Computed values

Ba3Ti2MoO9 (P-3m1), neutral O vacancy (next to 1 Mo and 1 Ti), 30-atom cell, from the pure elements by r2SCAN+rVV10 → formation energy 6.26 eV
triclinic In4GaBAs6 (P1), neutral antisite Ga on the In sublattice (Ga(In)) (site 1 of 4), 36-atom cell, μ_i = μ_i(pure element) by PET-OMAD-S (machine-learned potential) → formation energy -0.39 eV
tetragonal Y2FeCo3Si4 (P-4m2), neutral Co monovacancy (V(Co)) (site 3 of 3), 40-atom cell, μ_i = μ_i(pure element) by SevenNet-l3i5 (machine-learned potential) → formation energy 1.57 eV
MgPt2Si2 (C2/m), neutral C interstitial, 30-atom cell, from the pure elements by PBEsol → formation energy 2.79 eV
Ca3Cu4 (R-3), neutral N interstitial, 28-atom cell, Cu-rich by PET-OMat-S (machine-learned potential) → formation energy -0.57 eV
Ca3Ag2Zn7 (C2/m), neutral Ca-on-Ag antisite, 36-atom cell, from the pure elements by HSE06 (remark: doubtful: it includes the strain energy of another functional's geometry) → formation energy 1.05 eV
monoclinic Ba4GeBr4 (C2/m), neutral Ba monovacancy (V(Ba)) (next to 4 Br and 2 Ge), 27-atom cell, μ_i = μ_i(pure element) by HSE06 (remark: doubtful: it includes the strain energy of another functional's geometry) → formation energy 2.90 eV
orthorhombic Mg2PtPd (Cmmm), neutral Mg monovacancy (V(Mg)), 32-atom cell, μ_i = μ_i(pure element) by r2SCAN+SOC (remark: doubtful: it includes the strain energy of another functional's geometry) → formation energy 2.55 eV
tetragonal Cs3GeF7 (P4/mbm), neutral Cs monovacancy (V(Cs)) (10-fold site), 44-atom cell, μ_i = μ_i(pure element) by r2SCAN+D3(BJ) (remark: doubtful: it includes the strain energy of another functional's geometry) → formation energy 6.54 eV
Co3Se4O10Cl2 (C2/m), neutral O vacancy (site 2 of 3), 38-atom cell, from the pure elements by r2SCAN+rVV10 (remark: doubtful: it includes the strain energy of another functional's geometry) → formation energy 2.85 eV
tetragonal LaRhSn5 (P4/mmm), neutral Sn monovacancy (V(Sn)) (12-fold site), 28-atom cell, μ_i = μ_i(pure element) by SOGGA (remark: doubtful: it includes the strain energy of another functional's geometry) → formation energy 1.02 eV
hexagonal Hf3RhCoCuAl3 (P-6), neutral Hf monovacancy (V(Hf)), 27-atom cell, μ_i = μ_i(pure element) by r²SCAN → formation energy 3.72 eV
rhombohedral Nb3Mo3PtAl (R3), neutral antisite Mo on the Nb sublattice (Mo(Nb)), 32-atom cell, μ_i = μ_i(pure element) by r2SCAN+SOC (remark: doubtful: it includes the strain energy of another functional's geometry) → formation energy 0.27 eV
tetragonal Zr2PdCu3In2 (P-4m2), neutral Pd monovacancy (V(Pd)), 32-atom cell, μ_i = μ_i(pure element) by PET-OMat-S (machine-learned potential) → formation energy 1.68 eV
orthorhombic Cs2Mn3Te4 (Ibam), neutral Cs monovacancy (V(Cs)), 36-atom cell, μ_i = μ_i(pure element) by r²SCAN (remark: not the ground state) → formation energy 2.78 eV
cubic TaMnRuGa (F-43m), neutral antisite Ru on the Ta sublattice (Ru(Ta)), 32-atom cell, μ_i = μ_i(pure element) by r²SCAN (remark: doubtful) → formation energy 0.58 eV